Crystal  Space group  Case  Method  Result
Ti3Ru3Ge2P  P-62m, #189  -  r2SCAN  volume per atom 14.4 Å3/atom
CoIrGe2  P21/m  no spin  r2SCAN  shear modulus of elasticity 61.2 GPa; tensile modulus 164 GPa
RbNbMoO4  Pm, #6  spin polarization neglected  r2SCAN+rVV10  shear modulus of elasticity 57.2 GPa; tensile modulus 147 GPa
elpasolite Cs2NaBiF6  -  -  DD-r2SCANH with spin-orbit coupling  calculated band gap Eg 7.55 eV
RbCu2InSe3  P42/mmc, #131  -  a learned potential, which relaxed it where DFT didn't  relaxed volume (MLIP only) 25.34 Å3/atom; ML-potential formation energy at its own relaxed geometry -0.584 eV atom⁻¹; distance to the convex hull for the structure optimised solely with a machine-learnt potential 143 meV per atom
AcMg2FeH8  P-3m1, #164  -  r2SCAN  ΔHf -0.41 eV atom⁻¹
Sr2CoMoO6  C2/m  -  PBE+U  volume per atom 12.7 Å3/atom
LiAsTe2  Cc  -  HSE06  calculated band gap Eg 0.73 eV